Calculated properties

According to HSE06 at r²SCAN's lattice, a complex of S incorporated on the O sublattice and an O interstitial in α-quartz SiO2 (P3_221, trigonal) (charge 0, C1 symmetry) has an O–Si bond length at the defect of 1.626 Å.